monoclinic hafnia [P21/c, no. 14], (Ti_Hf + Y_Hf) complex, charge -1, atom: Ti with 7 O at 1.82 to 2.47 Å, part of the defect; HSE06 ΔSCF on r2SCAN geometries (remark: such values missed their lab check, which had only other elements); Ti 2p core-level shift with respect to Ti_Hf in the 0 charge state: -0.28 eV